First-principles data

## Mo(110) (clean surface), Cl atom (in Cl2Ti; bonded to Ti, and to 3 Mo of the surface) of the adsorbed product of the step TiCl3* → TiCl2* + Cl* (earlier: TiCl4 dissociates at its bond to Cl), coverage = 0.89/nm2
r2SCAN ΔSCF on r2SCAN+rVV10 geometries results
remark: not checked against measurements; the product may have lower forms
BE(Cl 2p3/2) + Φ(adsorbate-free surface) − BE(Cl 2p3/2, Cl bonded to Ti in TiCl4 gas): -1.51 eV
Cl 2p3/2 initial-state shift vs. Ti-bound Cl in TiCl4(g), adsorbate-free surface work function added: 1.12 eV
Cl 2p3/2 final-state shift (screening part only) vs. Ti-bonded Cl in TiCl4(g), after adding the adsorbate-free surface work function: -2.63 eV

## bare m-HfO2(-111) surface, Cl atom (bonded to B, and to Hf of the surface; one of 2 alike) of intact adsorbed BCl3, coverage = 0.76/nm2
HSE06 ΔSCF on r2SCAN+rVV10 geometries results
remark: not checked against measurements
ΔBE(Cl 2p3/2) vs. Cl bonded to B in BCl3(g): -2.70 eV